{"compound": "OZn", "space_group": "P63mc", "method": "r2SCAN0", "cell volume per atom [Å³/atom]": 12}
{"compound": "As2O2Sr2Te3", "space_group": "C2/m", "method": "MACE-MPA-0 (machine-learned potential)", "cell volume per atom [Å³/atom]": 26}
{"compound": "Al3BaZn", "space_group": "I4mm", "method": "HSE06 hybrid DFT", "cell volume per atom [Å³/atom]": 23}
{"compound": "At6F3LaY2", "space_group": "Cm", "method": "HSE06+D3(BJ)", "cell volume per atom [Å³/atom]": 29}
{"compound": "AlN5Sc2Y2", "space_group": "R3m", "system": "ε_[1-100] = -1%, uniaxial", "method": "r2SCAN meta-GGA", "cell volume per atom [Å³/atom]": 12}
{"compound": "Cl4HgLi2", "space_group": "I-42m", "system": "under 0.5 GPa", "method": "r2SCAN+rVV10", "cell volume per atom [Å³/atom]": 23}
{"compound": "As6B7N", "space_group": "I-4m2", "method": "DFT (PBEsol)", "cell volume per atom [Å³/atom]": 12}
{"compound": "CdHgTe2", "space_group": "Cm", "method": "DFT-LDA", "cell volume per atom [Å³/atom]": 33}
{"compound": "AlH2N", "space_group": "P3m1", "method": "r2SCAN+D3(BJ)", "cell volume per atom [Å³/atom]": 9}
{"compound": "Al4Ti", "space_group": "I4/m", "method": "SOGGA", "cell volume per atom [Å³/atom]": 16}
{"compound": "LaRhP", "space_group": "P-6m2", "method": "TPSS", "cell volume per atom [Å³/atom]": 21}
{"compound": "Br6In2Ra", "space_group": "R3", "method": "r2SCAN+D3(BJ)", "cell volume per atom [Å³/atom]": 40}